DFT results

Q: What does r2SCAN+rVV10 give for C6H4N2O7 in P2_1?
A: The effective electron mass in the a direction is 1.6 m0.

Q: What does r2SCAN meta-GGA give for D03 FeCo3?
A: The spontaneous magnetization is 2.24 T and the DOS spin polarization at E_F is -71 %.